When rhombohedral FMn2P (R-3m) is calculated with DFT-PBE, the density is 4.445 g/cm³, the mean distance to the nearest neighbour is 2.427 Å, the lattice constant a is 3.626 Å, the lattice constant c is 15.73 Å and the mean distance from the F site to its 6 nearest neighbours is 2.571 Å.
When ReO3-type tungstia (-3% (110) biaxial strain) is calculated with DFT-PBE, the density is 7.091 g/cm³, the mean distance to the nearest neighbour is 1.886 Å, the shortest distance from W to its first shell of neighbours is 1.860 Å, the longest distance from W to its first shell of neighbours is 1.912 Å and the strain normal to the (110) plane is 2.341 %. When unstrained WO3 (P21/c) is measured, the density is 7.16 g/cm³ (specific gravity).
When cubic NbZn2 (Fd-3m) is calculated with DFT (r2SCAN), the density is 8.409 g/cm³, the mean distance to the nearest neighbour is 2.643 Å, the lattice constant a is 7.070 Å and the mean distance from the Nb site to its 16 nearest neighbours is 2.964 Å.
When rhombohedral CuO2Zn (R-3m) (P = 12 GPa) is calculated with DFT-PBEsol, the density is 7.448 g/cm³, the mean distance to the nearest neighbour is 2.077 Å and the shortest distance from Cu to another atom is 2.079 Å.